Simulation summary

clean m-ZrO₂(1̄11), surface Zr atom (bonded to 6 O, and to C of the adsorbate; 0.8 Å below the adsorbate-free surface's top heavy atom) beside intact adsorbed AlEt3, at a coverage of 0.75/nm² | HSE06 ΔSCF on r2SCAN+rVV10 geometries (remark: its lab check passed, but had no case like this; less sure for a transition metal in a compound) | Zr 3d5/2 relative binding energy (substrate line set to zero): 0.01 eV